KLi₄Pd₃F₁₂ [Im-3] by r²SCAN -> average phonon frequency of the K atoms 155 1/cm, average phonon frequency of the Li atoms 324 1/cm, average phonon frequency of the Pd atoms 195 1/cm, average phonon frequency of the F atoms 294 1/cm
TaOI₂ [C2/m] by r2SCAN+rVV10 -> average phonon frequency of the Ta atoms 150 1/cm, average phonon frequency of the O atoms 398 1/cm, average phonon frequency of the I atoms 105 1/cm
InAlS₃ [Cmc2₁] by r2SCAN+rVV10 -> average phonon frequency of the In atoms 118 1/cm, average phonon frequency of the Al atoms 322 1/cm, average phonon frequency of the S atoms 251 1/cm
SrMg₂MoN₄ [Pmn2₁] by r²SCAN -> average phonon frequency of the Sr atoms 140 1/cm, average phonon frequency of the Mg atoms 306 1/cm, average phonon frequency of the Mo atoms 285 1/cm, average phonon frequency of the N atoms 507 1/cm